Simulation summary

Task: estimate the r²SCAN result for Y3Ni4As4 (Immm).
Answer: volume 16 Å³ per atom

Q: What does r2SCAN+rVV10 give for hexagonal lithium peroxide (P6$_3$/mmc)?
A: The energy of formation is -1.6 eV per atom.
Experiment gives Li2O2 (P63/mmc) a formation enthalpy of -634.3 kJ/mol (298.15 K).